Computed values

| formula | symmetry | system | theory | remark | result |
|---|---|---|---|---|---|
| Ga$_{3}$Ba$_{2}$Si | P6/mmm | biaxially strained by -3% in the (11$\bar{2}$0) plane | DFT-HSE06 | - | density of states N(E) averaged over approximately E$_{F}$ ± 0.4 eV 0.372 states/eV per atom; E$_{strain}$ 17.90 meV atom⁻¹; average in-plane normal stress (+ tensile, − compressive) -3.556 GPa |
| HfZnSb | P4/nmm | - | BEEF-vdW | - | density of states N(E) averaged over approximately E$_{F}$ ± 0.4 eV 0.383 states/eV per atom |
| GaAgSc | Imm2 | - | HSE03 | - | density of states N(E) averaged over approximately E$_{F}$ ± 0.4 eV 0.411 states/eV per atom |
| Pb$_{3}$SnGe$_{2}$Si$_{2}$ | C2 | - | HISS | - | density of states N(E) averaged over approximately E$_{F}$ ± 0.4 eV 0.072 states/eV per atom |
| Mg$_{2}$BaGe$_{2}$ | Fmmm | - | BEEF-vdW | - | density of states N(E) averaged over approximately E$_{F}$ ± 0.4 eV 0.351 states/eV per atom |
| GaCuLa | Imm2 | at the lattice parameters of LaPdGa | DFT-PBEsol | - | density of states N(E) averaged over approximately E$_{F}$ ± 0.4 eV 0.646 states/eV per atom; free-carrier plasma energy averaged over all directions 2.763 eV; ρ$_{0λ}$ averaged over transport directions 24.25 10⁻¹⁶ Ω m² |
| HfCrAs$_{2}$ | P$\bar{3}$m1 | biaxially strained by +1% in the (0001) plane | DFT-r2SCAN | - | density of states N(E) averaged over approximately E$_{F}$ ± 0.4 eV 0.434 states/eV per atom; highest Γ-point phonon frequency of the simulation cell 243.3 cm-1; maximum site-projected spin moment 3.180 μ_B; E$_{strain}$ 2.071 meV atom⁻¹; average in-plane normal stress (+ tensile, − compressive) 1.770 GPa |
| Sb$_{3}$AlP$_{3}$As | Amm2 | - | DFT (LDA) | - | density of states N(E) averaged over approximately E$_{F}$ ± 0.4 eV 0.323 states/eV per atom |
| WHf3Te8 | P-6m2 | - | r²SCAN+rVV10 | - | density of states N(E) averaged over approximately E$_{F}$ ± 0.4 eV 0.264 states/eV per atom |
| Al$_{9}$CuAg$_{2}$ | P$\bar{3}$m1 | - | DFT-PBEsol | doubtful | density of states N(E) averaged over approximately E$_{F}$ ± 0.4 eV 0.321 states/eV per atom |
| Ga$_{6}$PtNiCo$_{4}$ | I4/mmm | at 15 GPa | r²SCAN+SOC | - | density of states N(E) averaged over approximately E$_{F}$ ± 0.4 eV 0.342 states/eV per atom |
| BiY$_{6}$O$_{12}$ | R$\bar{3}$ | -2.4% strain along [0001], no Poisson relaxation | DFT (LDA) | - | density of states N(E) averaged over approximately E$_{F}$ ± 0.4 eV 0.556 states/eV per atom |
| delta-WN | - | - | SCAN+rVV10 | - | density of states N(E) averaged over approximately E$_{F}$ ± 0.4 eV 0.510 states/eV per atom |
| theta-TaN | - | - | DFT-PBEsol | - | density of states N(E) averaged over approximately E$_{F}$ ± 0.4 eV 0.064 states/eV per atom; highest Γ-point phonon frequency of the simulation cell 589.0 cm-1 |
| TiRu$_{2}$HfO$_{8}$ | Cmm2 | - | DFT (LDA) | - | density of states N(E) averaged over approximately E$_{F}$ ± 0.4 eV 0.454 states/eV per atom |
| Al$_{9}$NbTaMo | Fmm2 | - | GAM | - | density of states N(E) averaged over approximately E$_{F}$ ± 0.4 eV 0.328 states/eV per atom |